First-principles data

According to DD-PBE0 on HSE06 geometries, Si_P in cubic GaP (charge 0, spin 1/2, about Cs symmetry, nucleus: P with 4 Ga at 2.35 to 2.38 Å, 3.84 Å from the atom with the most spin) (remark: probably depends on the cell's size; sensitive to the k-mesh; the isotropic part lacks core polarization) has an isotropic hfcc a(³¹P) of 8.97 MHz and an axial hyperfine parameter b of phosphorus-31 (with A∥ = a + 2b) of 11.0 MHz.